formula; space group; functional; calculated VBM–CBM gap [eV]
Sc5YO9; P31m; r²SCAN0; 6.36
CsHS3; P21; DFT-HSE06; 2.88